- breithauptite (nickel antimonide) (P63/mmc), compare: elements: RPBE RPBE band gap 0.00 eV
- SrIn3 (P63/mmc), compare: mixture: RPBE RPBE band gap 0.00 eV
- Zr3Cu3Sb4 (I-43d), compare: mixture: RPBE RPBE band gap 0.00 eV
- ScTiPt2 (Fm-3m), compare: mixture: RPBE RPBE band gap 0.00 eV
- K3CuMo2O8 (C2/c), compare: mixture: RPBE RPBE band gap 2.99 eV
- PtGa (P213), compare: structure: RPBE RPBE band gap 0.00 eV [lab value: band gap = 0 eV (B20, a metal, no gap)]